DFT results

We ran r²SCAN-L on V(Cu)⁰ in cubic ZrNiCuZn [F4̄3m] (32-atom simulation cell, with respect to the elemental phases) (remark: doubtful: it includes the strain energy of another functional's geometry) and found that its formation enthalpy is 0.2 eV.
When Rh(Ir)⁰ in tetragonal Nb₂IrRh [P4/mmm] (32-atom simulation cell, with respect to the elemental phases) is calculated with r²SCAN+D3(BJ)+SOC (remark: doubtful: it includes the strain energy of another functional's geometry), the formation enthalpy is 0.3 eV.